1. Sr₂Ni₂SbAsN (P1, no. 1): r²SCAN+rVV10 (remark: doubtful: it includes the strain energy of another functional's geometry) ΔE_mix vs. C2/m Sr₂Ni₂As₂N and C2/m Sr₂Ni₂Sb₂N 18.48 meV per atom
2. RhSn₂ (I4/mcm, no. 140), (101) slab, 6.4 Å film: DFT-LDA electron work function 4.34 eV